{"compound": "Ruddlesden-Popper Sr4Ti3O10 with 2 La and 2 Na substituting for Sr per 2 formula units", "system": "lowest arrangement found, stress-free, space group Pc", "method": "r²SCAN+rVV10", "remark": "not checked against measurements; the Ruddlesden-Popper cell can't hold tilts that may lower it; its symmetry isn't settled", "Na-site ECoN": 7.8, "maximum Na displacement from the ideal position [Å]": 0.12, "⟨La–X⟩ bond length [Å]": 2.632, "shortest La–X bond (X = any bonded atom) [Å]": 2.466, "La-site ECoN": 10.2, "maximum La displacement from the ideal position [Å]": 0.13}
{"compound": "perovskite BaTiO3 with 1 Na for Ba and 1 F for O in 8 formula units", "system": "lowest arrangement found, stress-free, space group P1", "method": "r²SCAN+rVV10", "remark": "not checked against measurements; functionals give different space groups", "Na-site ECoN": 10.0, "maximum Na displacement from the ideal position [Å]": 0.34, "⟨Ti–X⟩ bond length [Å]": 1.943, "shortest Ti–X bond (X = any bonded atom) [Å]": 1.818, "Ti-site ECoN": 5.1, "maximum Ti displacement from the ideal position [Å]": 0.24}